First-principles data

Calculations on the complex formed by a F-on-O substitution and a vacant Ge site in rutile germanium oxide [P42/mnm, #136] (charge -2, spin 1/2, about Cs symmetry, nucleus: Ge with 6 O at 1.75 to 1.98 Å, 4.32 Å from the atom with the most spin) with r²SCAN on HSE06 geometries (remark: the isotropic part lacks core polarization) yield an isotropic ⁷³Ge hyperfine coupling a of 1.71 MHz and an axial ⁷³Ge hyperfine coupling b (A∥ = a + 2b) of 0.01 MHz.

Calculations on Ge on Si's site next to interstitial Fe in diamond cubic Si [Fd-3m] (charge +1, spin 3/2, about Cs symmetry, nucleus: Ge with 4 Si at 2.39 to 2.43 Å and 1 Fe at 2.83 Å, part of the defect, 2.83 Å from the atom with the most spin) with PBEsol on HSE06 geometries (remark: the isotropic part lacks core polarization) yield an isotropic ⁷³Ge hyperfine coupling a of -2.61 MHz and an axial ⁷³Ge hyperfine coupling b (A∥ = a + 2b) of 0.27 MHz.